HSE06-D3//r²SCAN+rVV10 gives RuO₄ adsorbed on silicon (100)-(2×1) with one OH and one H on every dimer, the OH groups lined up on the same side of the row (adsorbed as the whole molecule, 0.85 per square nanometre) (remark: not checked against measurements; the gap nearly closes, so it's sensitive to the cell and method; at best metastable, as a reacted form is lower in r2SCAN+rVV10; a bond of the surface opens) an energy of adsorption, negative when adsorption is favorable of -3.49 eV. r²SCAN+rVV10 predicts that thiophene adsorbed on α-quartz SiO2(0001) with 9.7 geminal silanols per nm² (adsorbed as the whole molecule, 0.70 per square nanometre) (remark: this method missed its lab check) has an energy of adsorption, negative when adsorption is favorable of -0.38 eV. rev-vdW-DF2 gives AlMe2(OiPr) adsorbed on Ru(0001), with a quarter layer of O in hcp hollows (2×2) (adsorbed as the whole molecule, 0.99 per square nanometre) (remark: not checked against measurements; counts from the monomer, though the vapour can be largely dimers) an energy of adsorption, negative when adsorption is favorable of -2.15 eV. RPBE-D3//r²SCAN+rVV10 gives Ta(NtBu)(NEt2)3 adsorbed on fluorinated α-Al2O3(0001), with 15.3 bridging F per nm² (adsorbed as the whole molecule, 0.73 per square nanometre) (remark: not checked against measurements) an energy of adsorption, negative when adsorption is favorable of -0.89 eV. RPBE-D3//r²SCAN+rVV10 predicts that SiMe3Cl adsorbed on amorphous HfO2 with 6.7 OH per nm² (adsorbed as the whole molecule, 0.84 per square nanometre) (remark: not checked against measurements; one small patch, and a learned potential made the glass) has an energy of adsorption, negative when adsorption is favorable of -0.82 eV. vdW-DF2 predicts that CHF₃/Mo(110), clean surface (adsorbed as the whole molecule, 0.89 per square nanometre) (remark: the same calculation in r2SCAN+rVV10 missed its lab check) has an energy of adsorption, negative when adsorption is favorable of -0.17 eV. optB88-vdW//rev-vdW-DF2 predicts that a single Cl atom bound to the Si-terminated tetragonal MoSi₂(112) slab already carrying 9.7 O adatoms per nm² (supercell area of 1.24 nm²) (remark: the same calculation in rev-vdW-DF2 missed its lab check on clean surfaces; the surface itself rearranges; the layer rearranges into a lower form than its reference; the layer has a lower arrangement that the search missed; the search may have missed a lower arrangement of the layer; may include a further rebuilding of the surface) has an Ead (negative = bound) of -3.72 eV and a shift in adsorption energy vs. the clean surface (positive if weaker) of 0.04 eV.